Simulation summary

scalar-relativistic LDA run on free pair of neutral boron and neon atoms, lowest electronic state found, relative to the separate atoms (remark: not checked against measurements) finished: interaction energy at a separation of 0.25 Å = 790.4 eV, interaction energy at a separation of 0.3 Å = 552.9 eV, interaction energy at a separation of 0.35 Å = 405.6 eV, interaction energy at a separation of 0.4 Å = 297.6 eV, interaction energy at a separation of 0.45 Å = 217.7 eV, interaction energy at a separation of 0.5 Å = 159.2 eV
scalar-relativistic ωB97M-V run on free pair of neutral bromine and cesium atoms, lowest electronic state found, relative to the separate atoms (remark: not checked against measurements) finished: interaction energy at a separation of 0.7 Å = 955.2 eV, interaction energy at a separation of 0.8 Å = 582.5 eV, interaction energy at a separation of 0.9 Å = 370.1 eV, interaction energy at a separation of 1 Å = 246.2 eV, interaction energy at a separation of 1.1 Å = 169.0 eV, interaction energy at a separation of 1.2 Å = 117.9 eV
scalar-relativistic MP2 run on free pair of neutral argon and gold atoms, lowest electronic state found, relative to the separate atoms (remark: not checked against measurements) finished: interaction energy at a separation of 2.8 Å = 0.104 eV, interaction energy at a separation of 3 Å = 0.028 eV
scalar-relativistic ωB97M-V run on free pair of neutral krypton and thallium atoms, lowest electronic state found, relative to the separate atoms (remark: not checked against measurements; lacks spin-orbit coupling, which matters here) finished: interaction energy at a separation of 1.8 Å = 12.94 eV, interaction energy at a separation of 2 Å = 6.609 eV, interaction energy at a separation of 2.2 Å = 3.389 eV, interaction energy at a separation of 2.4 Å = 1.713 eV, interaction energy at a separation of 2.6 Å = 0.835 eV, interaction energy at a separation of 2.8 Å = 0.378 eV
scalar-relativistic r²SCAN run on free pair of neutral neon and xenon atoms, lowest electronic state found, relative to the separate atoms (remark: this method missed its lab check on noble gases' repulsion below 80 eV) finished: interaction energy at a separation of 1.8 Å = 6.368 eV, interaction energy at a separation of 2 Å = 3.357 eV, interaction energy at a separation of 2.2 Å = 1.712 eV, interaction energy at a separation of 2.4 Å = 0.844 eV, interaction energy at a separation of 2.6 Å = 0.399 eV, interaction energy at a separation of 2.8 Å = 0.178 eV
scalar-relativistic LDA run on an isolated pair of neutral Mn and W atoms, lowest electronic state found, relative to the separate atoms (remark: not checked against measurements) finished: interaction energy at a separation of 0.7 Å = 667.1 eV, interaction energy at a separation of 0.8 Å = 367.5 eV, interaction energy at a separation of 0.9 Å = 206.8 eV
scalar-relativistic CCSD(T) run on free pair of neutral copper and iridium atoms, lowest electronic state found, relative to the separate atoms (remark: not checked against measurements; lacks spin-orbit coupling, which matters here) finished: interaction energy at a separation of 1.6 Å = 7.576 eV, interaction energy at a separation of 1.8 Å = 1.373 eV, interaction energy at a separation of 2 Å = -1.158 eV, interaction energy at a separation of 2.2 Å = -1.979 eV
scalar-relativistic ωB97M-V run on free pair of neutral molybdenum and lanthanum atoms, lowest electronic state found, relative to the separate atoms (remark: not checked against measurements) finished: interaction energy at a separation of 0.8 Å = 640.5 eV, interaction energy at a separation of 0.9 Å = 405.1 eV, interaction energy at a separation of 1 Å = 258.7 eV, interaction energy at a separation of 1.1 Å = 163.7 eV, interaction energy at a separation of 1.2 Å = 103.8 eV, interaction energy at a separation of 1.3 Å = 65.02 eV
scalar-relativistic r²SCAN run on free pair of neutral sodium and osmium atoms, lowest electronic state found, relative to the separate atoms (remark: not checked against measurements) finished: interaction energy at a separation of 0.6 Å = 667.0 eV, interaction energy at a separation of 0.7 Å = 386.5 eV, interaction energy at a separation of 0.8 Å = 237.7 eV
scalar-relativistic LDA run on free pair of neutral ruthenium and lanthanum atoms, lowest electronic state found, relative to the separate atoms (remark: not checked against measurements) finished: interaction energy at a separation of 0.8 Å = 648.0 eV, interaction energy at a separation of 0.9 Å = 402.7 eV, interaction energy at a separation of 1 Å = 245.8 eV, interaction energy at a separation of 1.1 Å = 147.5 eV, interaction energy at a separation of 1.2 Å = 86.64 eV, interaction energy at a separation of 1.3 Å = 49.13 eV
scalar-relativistic ωB97M-V run on an isolated pair of neutral S and Pt atoms, lowest electronic state found, relative to the separate atoms (remark: not checked against measurements) finished: interaction energy at a separation of 0.3 Å = 7316.3 eV, interaction energy at a separation of 0.35 Å = 4910.4 eV, interaction energy at a separation of 0.4 Å = 3405.4 eV, interaction energy at a separation of 0.45 Å = 2407.7 eV, interaction energy at a separation of 0.5 Å = 1736.5 eV, interaction energy at a separation of 0.6 Å = 962.8 eV
scalar-relativistic Hartree-Fock run on an isolated pair of neutral Cd and In atoms, lowest electronic state found, relative to the separate atoms (remark: not checked against measurements) finished: interaction energy at a separation of 0.35 Å = 8968.8 eV, interaction energy at a separation of 0.4 Å = 6202.9 eV, interaction energy at a separation of 0.45 Å = 4495.4 eV, interaction energy at a separation of 0.5 Å = 3355.3 eV, interaction energy at a separation of 0.6 Å = 1918.2 eV, interaction energy at a separation of 0.7 Å = 1105.2 eV
scalar-relativistic r²SCAN run on free pair of neutral rubidium and thallium atoms, lowest electronic state found, relative to the separate atoms (remark: not checked against measurements) finished: interaction energy at a separation of 0.8 Å = 687.4 eV, interaction energy at a separation of 0.9 Å = 425.3 eV, interaction energy at a separation of 1 Å = 269.2 eV
scalar-relativistic LDA run on free pair of neutral beryllium and niobium atoms, lowest electronic state found, relative to the separate atoms (remark: not checked against measurements) finished: interaction energy at a separation of 0.8 Å = 82.47 eV, interaction energy at a separation of 0.9 Å = 50.42 eV, interaction energy at a separation of 1 Å = 30.53 eV, interaction energy at a separation of 1.1 Å = 18.47 eV, interaction energy at a separation of 1.2 Å = 11.31 eV, interaction energy at a separation of 1.3 Å = 7.165 eV
scalar-relativistic ωB97M-V run on an isolated pair of neutral Fe and Tl atoms, lowest electronic state found, relative to the separate atoms (remark: not checked against measurements; lacks spin-orbit coupling, which matters here) finished: interaction energy at a separation of 1 Å = 183.1 eV, interaction energy at a separation of 1.1 Å = 119.3 eV, interaction energy at a separation of 1.2 Å = 79.20 eV, interaction energy at a separation of 1.3 Å = 53.02 eV, interaction energy at a separation of 1.4 Å = 35.19 eV, interaction energy at a separation of 1.5 Å = 23.09 eV
scalar-relativistic LDA run on free pair of neutral iron and tin atoms, lowest electronic state found, relative to the separate atoms (remark: not checked against measurements) finished: interaction energy at a separation of 1.3 Å = 38.21 eV, interaction energy at a separation of 1.4 Å = 23.85 eV, interaction energy at a separation of 1.5 Å = 14.23 eV, interaction energy at a separation of 1.6 Å = 7.966 eV, interaction energy at a separation of 1.8 Å = 0.897 eV, interaction energy at a separation of 2 Å = -2.108 eV
scalar-relativistic ωB97M-V run on free pair of neutral silicon and rhenium atoms, lowest electronic state found, relative to the separate atoms (remark: not checked against measurements; lacks spin-orbit coupling, which matters here) finished: interaction energy at a separation of 1.5 Å = 10.57 eV, interaction energy at a separation of 1.6 Å = 5.358 eV, interaction energy at a separation of 1.8 Å = -0.210 eV, interaction energy at a separation of 2 Å = -2.267 eV
scalar-relativistic ωB97M-V run on free pair of neutral zirconium and ruthenium atoms, lowest electronic state found, relative to the separate atoms (remark: not checked against measurements) finished: interaction energy at a separation of 0.3 Å = 10506.9 eV, interaction energy at a separation of 0.35 Å = 7142.1 eV, interaction energy at a separation of 0.4 Å = 5069.3 eV, interaction energy at a separation of 0.45 Å = 3553.8 eV, interaction energy at a separation of 0.5 Å = 2557.5 eV, interaction energy at a separation of 0.6 Å = 1438.2 eV
scalar-relativistic ωB97M-V run on an isolated pair of neutral S and Kr atoms, lowest electronic state found, relative to the separate atoms (remark: not checked against measurements) finished: interaction energy at a separation of 0.2 Å = 10714.9 eV, interaction energy at a separation of 0.25 Å = 6582.9 eV, interaction energy at a separation of 0.3 Å = 4279.9 eV, interaction energy at a separation of 0.35 Å = 2938.3 eV, interaction energy at a separation of 0.4 Å = 2114.7 eV, interaction energy at a separation of 0.45 Å = 1565.9 eV
scalar-relativistic r²SCAN run on an isolated pair of neutral Cr and Pb atoms, lowest electronic state found, relative to the separate atoms (remark: not checked against measurements; lacks spin-orbit coupling, which matters here) finished: interaction energy at a separation of 1.6 Å = 16.05 eV, interaction energy at a separation of 1.8 Å = 6.216 eV, interaction energy at a separation of 2 Å = 1.885 eV, interaction energy at a separation of 2.2 Å = 0.054 eV, interaction energy at a separation of 2.4 Å = -0.799 eV
scalar-relativistic ωB97M-V run on free pair of neutral ruthenium and cesium atoms, lowest electronic state found, relative to the separate atoms (remark: not checked against measurements) finished: interaction energy at a separation of 0.35 Å = 8994.0 eV, interaction energy at a separation of 0.4 Å = 6216.6 eV, interaction energy at a separation of 0.45 Å = 4493.7 eV, interaction energy at a separation of 0.5 Å = 3336.4 eV, interaction energy at a separation of 0.6 Å = 1898.4 eV, interaction energy at a separation of 0.7 Å = 1099.3 eV
scalar-relativistic r²SCAN run on free pair of neutral oxygen and vanadium atoms, lowest electronic state found, relative to the separate atoms (remark: not checked against measurements; r2SCAN's free V atom has a configuration that isn't the lowest in CCSD(T)) finished: interaction energy at a separation of 1.3 Å = -3.546 eV, interaction energy at a separation of 1.4 Å = -5.621 eV
scalar-relativistic Hartree-Fock run on an isolated pair of neutral Li and Rh atoms, lowest electronic state found, relative to the separate atoms (remark: not checked against measurements) finished: interaction energy at a separation of 0.1 Å = 9139.5 eV, interaction energy at a separation of 0.125 Å = 6294.7 eV, interaction energy at a separation of 0.15 Å = 4556.6 eV, interaction energy at a separation of 0.2 Å = 2675.7 eV, interaction energy at a separation of 0.25 Å = 1738.4 eV, interaction energy at a separation of 0.3 Å = 1178.1 eV
scalar-relativistic r²SCAN run on free pair of neutral silicon and thallium atoms, lowest electronic state found, relative to the separate atoms (remark: not checked against measurements) finished: interaction energy at a separation of 0.6 Å = 930.9 eV, interaction energy at a separation of 0.7 Å = 560.6 eV, interaction energy at a separation of 0.8 Å = 348.1 eV, interaction energy at a separation of 0.9 Å = 217.2 eV